* Hf₃SSe₅ [R3, rhombohedral], +1% isotropic strain within the (0001) plane: SCAN hole mass (harmonic mean over directions) 0.606 m_e
* KO₃Br [R3m, rhombohedral], -3% isotropic strain within the (0001) plane: GLLB-SC hole mass (harmonic mean over directions) 1.390 m_e
* Cd₄ZnSe₅ [Imm2, orthorhombic]: PBE+D3 hole mass (harmonic mean over directions) 0.164 m_e
* CSi₁₃ [R3, rhombohedral]: GFN1-xTB (tight binding) hole mass (harmonic mean over directions) 0.454 m_e, shear modulus (Hill average) 52.01 GPa, Young's modulus (Hill average) 132.5 GPa, elastic constant C11 175.5 GPa, elastic constant C12 63.16 GPa
* BiSbS₃ [Pmc2₁, orthorhombic]: SCAN (remark: doubtful) hole mass (harmonic mean over directions) 0.648 m_e
* MgWO₄ [I4₁/amd, tetragonal]: DFT (LDA) hole mass (harmonic mean over directions) 3.087 m_e
* Rb₂Au₂I₅Cl [Cm, monoclinic], -3% isotropic strain within the (100) plane: DFT (LDA) (remark: doubtful) hole mass (harmonic mean over directions) 0.275 m_e
* MgHg₂S₃ [Pmn2₁, orthorhombic]: LAK hole mass (harmonic mean over directions) 0.480 m_e
* wurtzite CdS [P63mc], +1.2% biaxial strain in the (11-20) plane: DFT (LDA) hole mass (harmonic mean over directions) 0.293 m_e, energy relative to the unstrained cell 1.719 meV/atom, mean in-plane stress, positive in tension 1.077 GPa; vs experiment: unstrained CdS (P63mc): hole mass = 0.8 m_e (300 K)
* SnGeSi₂O₈ [Pmmm, orthorhombic]: revPBE+D3(BJ) hole mass (harmonic mean over directions) 1.480 m_e
* PbZnS₂ [R3m, rhombohedral]: DFT (LDA) hole mass (harmonic mean over directions) 0.555 m_e
* HfSnSeS₃, atomically thin sheet, uniaxially strained in-plane by +1.6%, normal to a shortest lattice vector: DFT (r2SCAN) (remark: doubtful) hole mass (harmonic mean over directions) 0.425 m_e
* GeSi₃O₈ [C2/m, monoclinic], (010) plane strained biaxially by +2%, remaining dimensions unchanged: DFT (r2SCAN) hole mass (harmonic mean over directions) 1.333 m_e, mean in-plane stress, positive in tension 10.70 GPa
* BiTeCl [P6₃mc, hexagonal]: rVV10 hole mass (harmonic mean over directions) 0.653 m_e
* ZnSiO₃ [Pnma, orthorhombic]: DFT (PBE) hole mass (harmonic mean over directions) 2.116 m_e, shear modulus (Hill average) 137.2 GPa, Young's modulus (Hill average) 345.4 GPa, Poisson's ratio (Hill average) 0.259, longitudinal speed of sound in a polycrystal 8.788 km/s
* Ge₂CO₆ [C2, monoclinic], shear strain of +1.5% between the [010] and [100] directions: DFT (r2SCAN) hole mass (harmonic mean over directions) 3.583 m_e
* GaAlN2 [P3m1]: DFT (PBEsol) hole mass (harmonic mean over directions) 0.676 m_e
* ScAlO3 [R32]: AM05 hole mass (harmonic mean over directions) 2.610 m_e
* GaP: DFT (LDA) hole mass (harmonic mean over directions) 0.201 m_e; vs experiment: hole mass = 0.6 m_e (weighted average)
* SnGeO₄ [Pmn2₁, orthorhombic], uniaxially strained by -2% along [100]: mBJ hole mass (harmonic mean over directions) 1.839 m_e
* Zr₂Se₃S [Cm, monoclinic], (100) plane strained biaxially by +1%, remaining dimensions unchanged: PBE+D3(BJ) (remark: doubtful: the gap is so narrow that the bands may be inverted) hole mass (harmonic mean over directions) 0.410 m_e
* InAlPCl [R3m, rhombohedral]: PBE+D3(BJ) (remark: doubtful) hole mass (harmonic mean over directions) 0.407 m_e
* rutile TiO₂, (001) plane strained biaxially by -3%, remaining dimensions unchanged: GFN1-xTB (tight binding) hole mass (harmonic mean over directions) 0.785 m_e, energy relative to the unstrained cell 18.04 meV/atom, mean in-plane stress, positive in tension -11.36 GPa; vs experiment: unstrained TiO2 (anatase, I41/amd): hole mass = 0.8 m_e (298 K)
* ZnSiN₂ [R3m, rhombohedral]: DFT (PBEsol) hole mass (harmonic mean over directions) 0.595 m_e
* Ga2AlP2Sb [Imm2]: DFT (PBE) hole mass (harmonic mean over directions) 0.161 m_e
* ScInN2 [P3m1]: BLYP hole mass (harmonic mean over directions) 0.508 m_e
* MgZn₂O₃ [P3m1, trigonal], at 16 GPa: rev-vdW-DF2 (remark: doubtful) hole mass (harmonic mean over directions) 0.676 m_e
* YScAl4N6 [Cm], +0.75% biaxial strain in the (001) plane: SCAN hole mass (harmonic mean over directions) 0.513 m_e
* B2Al4PAs5 [Cm]: DFT (PBEsol) (remark: doubtful: the gap is so narrow that the bands may be inverted) hole mass (harmonic mean over directions) 0.299 m_e
* ZrGeSi2O8 [C2/m], at 6 GPa: AM05 hole mass (harmonic mean over directions) 1.472 m_e
* ZnSnO₂ [P4mm, tetragonal]: DFT (LDA) (remark: doubtful) hole mass (harmonic mean over directions) 1.072 m_e
* Sn6SiO8 [P63mc], -0.8% biaxial strain in the (0001) plane: DFT (PBEsol) (remark: doubtful) hole mass (harmonic mean over directions) 1.255 m_e